crystal & space group & case & method & remark & result \\
\hline
TS2 (In(OH)$_{2}$(H$_{2}$O)-NH$_{2}$ + H$_{3}$PO$_{4}$, In–N cleavage, InN cluster model, aq.) & - & 3 further explicit waters, etchant at 1 mol/L, a path on which the metal first binds the new group; at this point: In-O forms & ωB97M-V/SMD//B3LYP-D4 & - & bond order (Wiberg) of the In–N linkage to the departing fragment 0.40; IAO charge on the central In atom 1.59 e; IAO partial charge of the leaving nitrogen atom -0.81 e; Wiberg bond order of the In–O bond being formed 0.11 \\
tetragonal SrTiO$_{3}$ & I4/mcm & Au$_{\mathrm{Ti}}$, total magnetic moment 1 μB for q = -2 and 0 μB for q = -3 & HSE06 & one charge is never the lowest (negative U); one vibration describes it poorly; depends on the cell's size; may include a distortion of the host itself; such values missed their lab check & Huang-Rhys parameter for charge state -2, from the relaxed geometry of charge state -3 79; accepting-mode phonon energy ħΩ for charge state -2, along the -2/-3 configuration coordinate 16 meV; Huang-Rhys parameter for charge state -3, from the relaxed geometry of charge state -2 86; accepting-mode phonon energy ħΩ for charge state -3, along the -2/-3 configuration coordinate 18 meV; FWHM at 0 K of the luminescence from hole capture by a centre of charge -3 0.42 eV \\
hydroxylated monoclinic HfO$_{2}$(001) slab carrying 7.6 bridging OH groups per square nanometer & - & band of the antisymmetric Hf-O stretch of O bonded to three Hf (mixed with the Hf-O stretch of O bonded to two Hf; the 3rd highest in wavenumber of 3 such; one mode per cell) at the reacting site after the step O-H* + (O)2HfCl2* → (O)3HfCl* + HCl (earlier: HfCl4 binds at O-H and loses Cl as HCl, then the grafted group loses Cl as HCl to another O-H; one surface proton had also moved), slab model with a cell area of 1.1 nm² & PBEsol & not checked against measurements; the product may have lower forms & out-of-plane IR intensity per cell 1.1 km/mol \\
Ti(CH$_{3}$)Cl$_{3}$* → Ti(CH$_{3}$)Cl$_{2}$* + Cl* on Si/Ti-terminated Ti$_{5}$Si$_{3}$(0001) & - & - & harmonic transition-state theory on RPBE//rev-vdW-DF2 & the program warned about an electronic state; it probably has a faster way to split & log10(k$_{1}$/s⁻¹), forward step, T = 200 °C 11.1; log10(k$_{1}$/s⁻¹), forward step, T = 300 °C 11.3; log10(k$_{1}$/s⁻¹), forward step, T = 400 °C 11.6; 300 °C reverse rate constant per site at unit coverages, log10(k/s⁻¹) -3.3; log10 of the reactive sticking coefficient at 300 °C 0.0 \\